Calculated properties

At the r2SCAN+rVV10//rev-vdW-DF2 level, cyclo[C(CH3)(SiI)CHCHCHCH] adsorbed on Si-terminated ZrSi2(021) (axes c < a < b) (remark: the same calculation in rev-vdW-DF2 missed its lab check) shows a ΔE<sub>form</sub> (ref. CH<sub>4</sub>(g), SiH<sub>4</sub>(g), HI(g), H<sub>2</sub>(g)) of 5.10 eV.
At the r2SCAN+rVV10 level, the ligand transfer F* + SiCl(CH3)3 → Cl* + SiF(CH3)3, which hands Cl to a top Si atom (originally bonded to 3 O and 1 F) on α-cristobalite SiO<sub>2</sub>(101) slab with a surface concentration of 4.9 F atoms per nm² (1.63 nm^2 surface supercell) shows a length of the newly formed Cl-Si bond in the product of 2.01 Å.